First-principles data

rhombohedral ordered WS1.5Se0.5 in R3m, R3m atomic arrangement with 5% mixed pairs; HSE06+D3(BJ) (remark: doubtful: it includes the strain energy of another functional's geometry); energy relative to the R3m order with 20% unlike pairs 0.103 meV/atom